First-principles data

1. the product complex of the gas-phase protolysis Rh(NH2)F5 + NH3 → Rh(NH2)2F4 + HF, doublet: ωB97X-D3(BJ) (remark: spin-contaminated) Rh-F bond length (bond that breaks during the reaction) 3.55 Å, Rh-F MBO (bond broken on reaction) 0.00, H-N bond length (bond that breaks during the reaction) 2.68 Å, H-N MBO (bond broken on reaction) 0.00, Rh-N internuclear distance for the bond formed in going from reactants to products 1.98 Å, MBO of the Rh–N bond that forms in the reaction 0.70